[optB88-vdW//r²SCAN+rVV10] amorphous SiO₂ with 4.1 OH/nm², reaction O-H* + HfCl4 → O-HfCl3* + HCl at a full inhibitor layer of 1,3-dimethylimidazol-2-ylidene (bound by IMe + H* → C5H9N2*; 0.7 per nm²), 1.45 nm² cell (remark: not checked against measurements; one patch of a glass that a learned potential made; the slab has a lower form): transition-state energy relative to the separated reactants = -1.44 eV, E_a from the adsorbed state = 0.79 eV, transition-state destabilization by the inhibitor (positive if raised), inhibited minus uninhibited surface at their respective best sites = -0.75 eV, energy change of reaction from isolated reactants to adsorbed products = -1.86 eV, net reaction energy with reactants and products at infinite separation = -1.43 eV
[rev-vdW-DF2//r²SCAN+rVV10] clean ruthenium (0001) surface, reaction Ru(tmm)(CO)3 → Ru(tmm)(CO)2* + CO* (Ru(tmm)(CO)3 = tricarbonyl(trimethylenemethane)ruthenium) at a full inhibitor layer of butanal (bound by butanal → C4H7O* + ½ H2; 3.8 per nm²), less one molecule per cell,, 1.57 nm² cell (remark: not checked against measurements; the inhibitors move aside, over an unknown barrier; the top may be a constrained point on the way into the layer): transition-state energy relative to the separated reactants = 0.31 eV, transition-state destabilization by the inhibitor (positive if raised), inhibited minus uninhibited surface at their respective best sites = 3.64 eV
[optB88-vdW//r²SCAN+rVV10] clean tungsten (110) surface, reaction [S]* + Ta(NtBu)(NMe2)3 → NMe2* + [S]Ta(NtBu)(NMe2)2 (Ta(NtBu)(NMe2)3 = (tert-butylimido)tris(dimethylamido)tantalum) at a full inhibitor layer of butanethiol (bound by BuSH → C4H9* + S* + ½ H2; 2.7 per nm²), less one molecule per cell,, 1.48 nm² cell (remark: not checked against measurements): transition-state energy relative to the separated reactants = -0.74 eV, E_a from the adsorbed state = 0.26 eV, net reaction energy with reactants and products at infinite separation = 2.54 eV
[r²SCAN+rVV10] amorphous HfO₂ with 6.7 OH/nm², reaction O-H* + HfCl4 → O-HfCl3* + HCl at a full inhibitor layer of trimethoxy(propyl)silane (bound by Si(nPr)(OMe)3 + H* → SiC5H13O2* + CH4O; 2.5 per nm²), 1.19 nm² cell (remark: not checked against measurements; from a constrained structure, not a true saddle; one patch of a glass that a learned potential made; the true top may be higher): transition-state energy relative to the separated reactants = 0.47 eV, E_a from the adsorbed state = 1.56 eV, transition-state destabilization by the inhibitor (positive if raised), inhibited minus uninhibited surface at their respective best sites = 2.11 eV
[optB88-vdW//r²SCAN+rVV10] amorphous Si3N4 with 4.3 NH2 and 4.3 NH per nm², reaction [C6H3N3]H* + RuO4 → [C6H3N3]ORuO2(OH)* at a full inhibitor layer of benzotriazole (bound by benzotriazole + NH2* → C6H4N3* + NH3; 3.4 per nm²), less one molecule per cell,, 1.16 nm² cell (remark: not checked against measurements; its edge-sharing tetrahedra may be unusually reactive; one patch of a glass that a learned potential made; the slab has a lower form): transition-state energy relative to the separated reactants = 0.33 eV, E_a from the adsorbed state = 1.14 eV, energy change of reaction from isolated reactants to adsorbed products = -1.29 eV
[PBE0-D3(BJ) on r²SCAN+rVV10 geometries] methyl-terminated OSG (SiCOH) with Me/Si ≈ 0.33 (Si₃₀C₁₀O₅₅H₃₀ cell), reaction Si-O + HF → Si-F + H-O of one molecule with one Si-O bond, mean over 3 typical bonds (remark: barely checked against measurements; the glass is a bond-switching model; probably about 0.2 eV too low, to judge by coupled cluster on molecules; at some sites a higher saddle may lie on the way): energy of the transition state with respect to the separated reactants (free molecule and glass) = 1.12 eV, barrier to reaction from the molecule's energetically most favourable state beside the bond = 1.49 eV
[r²SCAN+rVV10] amorphous Al₂O₃ with 7.2 OH/nm², reaction [C2H2N3]H* + MoCl5 → [C2H2N3]MoCl4* + HCl at a full inhibitor layer of 1,2,4-triazole (bound by triazole + OH* → C2H2N3* + H2O; 2.7 per nm²), 1.11 nm² cell (remark: not checked against measurements; one patch of a glass that a learned potential made; the slab has a lower form): transition-state energy relative to the separated reactants = 1.20 eV, E_a from the adsorbed state = 2.90 eV, net reaction energy with reactants and products at infinite separation = 0.91 eV
[optB88-vdW//r²SCAN+rVV10] clean copper (111) surface, reaction Hf(NO3)4 → HfN4O12* (with its ring open) at a full inhibitor layer of aniline (bound by aniline → C6H6N* + ½ H2; 5.4 per nm²), less one molecule per cell,, 1.48 nm² cell (remark: not checked against measurements; from a constrained structure, not a true saddle; the top may be a constrained point on the way into the layer): transition-state energy relative to the separated reactants = 1.38 eV
[r²SCAN+rVV10] clean TiN(100), reaction MoO2Br2 → MoO2Br* + Br* at a full inhibitor layer of butanethiol (bound by BuSH → C4H9S* + ½ H2; 5.6 per nm²), 1.78 nm² cell (remark: not checked against measurements; from a constrained structure, not a true saddle; other bonds change too; the inhibitors move aside, over an unknown barrier; the reference layer relaxed to a lower form; the top may be a constrained point on the way into the layer): transition-state energy relative to the separated reactants = 0.67 eV, transition-state destabilization by the inhibitor (positive if raised), inhibited minus uninhibited surface at their respective best sites = 4.87 eV